We ran PBE+D3(BJ) on HfSn2S6 in R-3 and found that its electron effective mass is 0.49 electron masses.